Task: estimate the LDA result for XeF2 (I4/mmm) (+1.5% uniaxial strain along [001]).
Answer: directionally averaged hole effective mass (harmonic mean) 1.137 m_0, energy relative to the unstrained structure 0.589 meV per atom and longitudinal stress in uniaxial tension (+) or compression (−) 0.856 GPa

Q: What does rVV10 give for C12H12N2Te2 (P-1) (at 4 GPa)?
A: The directionally averaged hole effective mass (harmonic mean) is 0.719 m_0.

Q: What does rev-vdW-DF2 give for InSbSe (Cm)?
A: The directionally averaged hole effective mass (harmonic mean) is 0.455 m_0.

Q: What does HSE06+D3(BJ) give for C₄H₅N₂O₃P (P2₁/c) (remark: doubtful)?
A: The directionally averaged hole effective mass (harmonic mean) is 2.815 m_0.

Q: What does HLE17 give for RhCsS₂ (R3̄m)?
A: The directionally averaged hole effective mass (harmonic mean) is 1.278 m_0.

Task: estimate the r²SCAN result for common salt (+2.25% biaxial strain parallel to (110), zero out-of-plane strain).
Answer: directionally averaged hole effective mass (harmonic mean) 1.470 m_0, energy relative to the unstrained structure 2.141 meV per atom and average in-plane stress (tensile positive) 1.091 GPa

Q: What does r2SCAN+rVV10 give for molybdenum(VI) sulfide (Pnma)?
A: The directionally averaged hole effective mass (harmonic mean) is 1.116 m_0.

Task: estimate the GGA-PBEsol result for Zr₂SrBaAs₄O₁₆ (C2/m) (+2.4% shear deformation between [010] and [001]) (remark: doubtful: the differences between the cells may be largely numerical noise or rounding).
Answer: directionally averaged hole effective mass (harmonic mean) 3.931 m_0

Q: What does HSE give for Pt₄K₂SeS₅ (Cm) (lattice parameters set to Rb₂Pt₄SeS₅ values) (remark: doubtful: two programs disagree under PBEsol)?
A: The directionally averaged hole effective mass (harmonic mean) is 1.664 m_0.

Task: estimate the r2SCAN+D3(BJ) result for SnTeS4 (P-1) (-1% biaxial strain in the (100) plane).
Answer: directionally averaged hole effective mass (harmonic mean) 0.919 m_0, energy relative to the unstrained structure 1.156 meV per atom and average in-plane stress (tensile positive) -0.715 GPa

Q: What does HSE give for LiGe2P3 (Cc)?
A: The directionally averaged hole effective mass (harmonic mean) is 0.293 m_0.

Task: estimate the EV93 result for NiLuLiGe (F4̄3m) (lattice parameters set to LiLuNiSi values).
Answer: directionally averaged hole effective mass (harmonic mean) 0.296 m_0 and maximum local spin moment 0.000 μB

Q: What does EV93 give for Cs2GeCl3Br (I4mm) (on the lattice of Cs2SnCl3Br)?
A: The directionally averaged hole effective mass (harmonic mean) is 0.432 m_0.

Q: What does rVV10 give for C₂N₂S₂Se (Pnma) (at 1.5 gigapascals)?
A: The directionally averaged hole effective mass (harmonic mean) is 1.881 m_0.

Q: What does LAK give for BiSrK (P4/nmm) (remark: doubtful)?
A: The directionally averaged hole effective mass (harmonic mean) is 1.381 m_0.

Q: What does GGA-PBEsol give for MgCdZn2S4 (R3m) (+1.5% biaxial strain in the (0001) plane)?
A: The directionally averaged hole effective mass (harmonic mean) is 0.489 m_0, the energy relative to the unstrained structure is 3.151 meV per atom and the average in-plane stress (tensile positive) is 1.675 GPa.

Q: What does LDA give for platinum dinitride (Pa3̄)?
A: The directionally averaged hole effective mass (harmonic mean) is 0.276 m_0.

Task: estimate the TASK result for CdP2 (Pna21) (at 2 GPa).
Answer: directionally averaged hole effective mass (harmonic mean) 0.539 m_0

Q: What does r²SCAN give for AlAuSe₂ (I4̄2d)?
A: The directionally averaged hole effective mass (harmonic mean) is 0.239 m_0.

Task: estimate the rev-vdW-DF2 result for Ge₄SF₆ (R3).
Answer: directionally averaged hole effective mass (harmonic mean) 1.290 m_0

Q: What does r²SCAN give for wurtzite-derived Mg₂PN₃ (biaxially strained by +1.2% in the (100) plane)?
A: The directionally averaged hole effective mass (harmonic mean) is 1.178 m_0, the energy relative to the unstrained structure is 2.691 meV per atom and the average in-plane stress (tensile positive) is 3.604 GPa.

Task: estimate the r²SCAN result for C₈H₄Cr₂Te₈P₂ (Cmce).
Answer: directionally averaged hole effective mass (harmonic mean) 2.378 m_0

Q: What does GGA-PBEsol give for calcium thioaluminate (I422) (uniaxial ε_[100] = +1.6%, ε_⊥ = 0) (remark: doubtful)?
A: The directionally averaged hole effective mass (harmonic mean) is 1.123 m_0.

Q: What does mBJ give for AcCd2BiO6 (R3) (-1.2% biaxial strain in the (0001) plane)?
A: The directionally averaged hole effective mass (harmonic mean) is 2.931 m_0.